DFT results

r2SCAN with independent particles and G0W0's gap, where absorption reaches 1 per μm predicts that β-NaFeO2-type GaLiS2 (gap: G0W0, wavelength: 589, thickness: 500) has a threshold energy hν for an absorption coefficient of 1 per micron of 4.95 eV. r²SCAN predicts that the (100) facet of monoclinic MnCuO2 has a VBM depth below vacuum of 5.08 eV. G0W0@r2SCAN predicts that AlV2C MAX phase [P6_3/mmc] has an inelastic lifetime τ of 2 eV electrons in the G0W0 approximation of 3.6 fs, an electron IMFP at 2 eV (G0W0) of 0.84 nm, an electron IMFP at 5 eV (G0W0) of 0.5 nm, a G0W0 hole lifetime at 2 eV of 5.9 fs and a G0W0 hole inelastic mean free path at 2 eV of 1.5 nm. r²SCAN gives HgIrLa4 [F-43m] a theoretical density of 8.72 g/cm3, an energy above the convex hull of competing phases of 4 meV/atom, an E_coh of 4.46 eV per atom and a density of states at the Fermi energy of 0.70 per eV per atom.